Computed values

compound, system, theory, remark, result
reaction Ru(chd)(CO)3* → Ru(chd)(CO)2* + CO* on Ru(0001) precovered with 7.5 O per nm², "1.59 nm² cell, chd: 1,3-cyclohexadiene", harmonic transition-state theory on r²SCAN+rVV10//rev-vdW-DF2, "the same calculation in rev-vdW-DF2 missed its lab check on clean surfaces' barriers; may be too fast, as any rise to the separated fragments isn't counted", "log10 of the forward rate constant in s⁻¹ at 200 °C 9.4; log10 of the forward rate constant in s⁻¹ at 300 °C 10.0; log10 of the forward rate constant in s⁻¹ at 400 °C 10.5; log₁₀ of the reaction probability per gas-surface collision at 300 °C, without blocking by the layer 0.0"
MoO(C6H6)* → MoO* + C6H6* on Mo(111), -, harmonic transition-state theory on RPBE//rev-vdW-DF2, "no saddle, as the path falls straight to the products", "log10 of the forward rate constant in s⁻¹ at 200 °C 6.7; log10 of the forward rate constant in s⁻¹ at 300 °C 7.9; log10 of the forward rate constant in s⁻¹ at 400 °C 8.7; log10 kb (s⁻¹ per site, unit coverages) at 300 °C 9.0"